PBEsol gives a neutral Co vacancy in CeCo3B2 in P6/mmm (36-atom cell) a mean density of states in a window of roughly ±0.4 eV centred on EF of 0.863 states/eV per atom.
TM gives monoclinic Au1 Pt4 in C2/m a mean density of states in a window of roughly ±0.4 eV centred on EF of 1.235 states/eV per atom.
r2SCAN+rVV10+SOC gives a neutral Pd vacancy (site 2 of 4) in YZr2Pd9 in P4/mmm (24-atom cell) a mean density of states in a window of roughly ±0.4 eV centred on EF of 0.137 states/eV per atom.
HSE06 gives a neutral vacant Co site in rhombohedral Al1 Co1 Mo3 Nb3 in R3 (32-atom cell) a mean density of states in a window of roughly ±0.4 eV centred on EF of 0.637 states/eV per atom, a spin polarization around the Fermi energy of 12.06 %, a total spin moment ms of the cell of 7.934 μ_B and a largest on-site spin moment of 2.251 μ_B.
PBEsol predicts that a neutral vacant P site (site 3 of 3) in tetragonal Ca2 Cu6 P5 in I4/mmm (26-atom cell) has a mean density of states in a window of roughly ±0.4 eV centred on EF of 0.238 states/eV per atom.
AM05 predicts that monoclinic Cu1 Ni1 Si1 Zn2 in P2/m (remark: doubtful) has a mean density of states in a window of roughly ±0.4 eV centred on EF of 0.260 states/eV per atom.
TM gives cubic Fe4 Ge3 Mn1 in Im3̄m a mean density of states in a window of roughly ±0.4 eV centred on EF of 0.504 states/eV per atom, a spin polarization around the Fermi energy of 72.40 % and a largest on-site spin moment of 2.702 μ_B.
v2-sregTM predicts that a Pb-on-Cu substitution in hexagonal Cu3 Sn1 in P6₃/mmc (1 in 18) has a mean density of states in a window of roughly ±0.4 eV centred on EF of 0.267 states/eV per atom.
PBEsol gives rhombohedral Ta4 W3 in R3̄m a mean density of states in a window of roughly ±0.4 eV centred on EF of 0.814 states/eV per atom.
PBEsol gives Ru substituting for Hf in HfWSi in Pnma (1 in 8) a mean density of states in a window of roughly ±0.4 eV centred on EF of 0.439 states/eV per atom.
optB88-vdW gives Sb substituting for W in WAl5 in P6322 (1 in 8) a mean density of states in a window of roughly ±0.4 eV centred on EF of 0.312 states/eV per atom.
PBEsol predicts that tetragonal Co1 Ni9 Pt2 in P4/mmm has a mean density of states in a window of roughly ±0.4 eV centred on EF of 1.435 states/eV per atom, a spin polarization around the Fermi energy of -57.00 % and a largest on-site spin moment of 1.844 μ_B.
r2SCAN+rVV10+SOC gives a vanadium-on-Nb substitution in monoclinic C2 Hf1 Nb2 in C2/m (1 in 14) a mean density of states in a window of roughly ±0.4 eV centred on EF of 0.318 states/eV per atom.
BEEF-vdW gives a Nb-on-Ta substitution (site 1 of 2) in tetragonal C4 Hf1 Ta3 in I4/mmm (1 in 12) a mean density of states in a window of roughly ±0.4 eV centred on EF of 0.292 states/eV per atom.
PBEsol predicts that monoclinic Au3 La6 Pd9 Sb10 Si2 in P2 (far pair) has a mean density of states in a window of roughly ±0.4 eV centred on EF of 0.362 states/eV per atom.
r²SCAN predicts that Rh has a mean density of states in a window of roughly ±0.4 eV centred on EF of 1.363 states/eV per atom.